First-principles data

compound, space group, observed, theory, ΔEf [eV atom⁻¹]
HNaS, P21/m, "HNaS (R-3m): formation enthalpy = -56.5 kcal/mol, or -0.817 eV/atom (298 K)", DFT-r2SCAN, -0.8